crystal, space group, method, result
Na2Pd3P3, Immm, r2SCAN, elongation ratio of the Wulff shape 1.14; Wulff shape flatness 1.131; surface energy weighted by Wulff facet area fractions 0.67 J m⁻²; 5 nm particle formation energy -0.454 eV/atom
AsCoSn, P2_1/c, r²SCAN+rVV10, elongation ratio of the Wulff shape 1.13; Wulff shape flatness 1.097; Wulff area fraction of the main facet family 28 %; surface energy weighted by Wulff facet area fractions 1.14 J m⁻²; 5 nm particle formation energy 0.059 eV/atom; Wulff shape sphericity Ψ 0.92
Nb5S4, I4/m, r2SCAN, elongation ratio of the Wulff shape 1.35; Wulff shape flatness 1; Wulff area fraction of the main facet family 43 %; surface energy weighted by Wulff facet area fractions 1.07 J m⁻²; 5 nm particle formation energy -0.870 eV/atom; Wulff shape sphericity Ψ 0.91
CuPd2, I4/mmm, r2SCAN, elongation ratio of the Wulff shape 1; Wulff shape flatness 1.04; surface energy weighted by Wulff facet area fractions 1.65 J m⁻²; 5 nm particle formation energy 0.100 eV/atom; Wulff shape sphericity Ψ 0.94